{"formula": "langasite-type Sr3Al3Si2TaO14", "case": "neutral O_i, 46-atom supercell, referenced to the pure elements", "xc": "DFT (PBEsol)", "E_f [eV]": 1.2}
{"formula": "beta-Si3N4", "sg": "P63/m", "case": "(0001) surface, 4.4 Å film", "experiment": "Si3N4 (amorphous): electron affinity = 2.1 eV", "xc": "AM05", "conduction band minimum below the vacuum level [eV]": 4.6}
{"formula": "ordered W0.5Mo0.5Si2", "sg": "Cmmm", "xc": "SevenNet-l3i5 (machine-learned potential)", "lowest ω_opt(Γ) (< 0 if imaginary) [cm-1]": 96.88}
{"formula": "rhenium ditelluride", "sg": "Pa-3", "case": "(001) face, 13.1 Å slab", "xc": "DFT (PBEsol)", "DOS near EF (about ±0.2 eV) [states/eV per atom]": 0.613}
{"formula": "ZrSnTe", "sg": "P4/nmm", "case": "(100) surface, 6.2 Å film", "xc": "DFT (PBE)", "work function Φ [eV]": 4.3}
{"formula": "GaAl4AsSb4", "sg": "P1", "case": "(010) face, 6.5 Å slab", "xc": "DFT (PBE)", "IP [eV]": 4.9}
{"formula": "MnCo intermetallic", "sg": "P-6m2", "case": "(11-20) face, 7.3 Å slab", "xc": "DFT (PBE)", "remark": "doubtful", "work function Φ [eV]": 4.5}
{"formula": "ordered Ge0.5Si0.5O2", "sg": "P-421m", "case": "N_O (next to 2 Ge and 1 Si), N doping level: 12.5%", "xc": "DFT (PBEsol)", "cell spin magnetic moment [μB]": 1}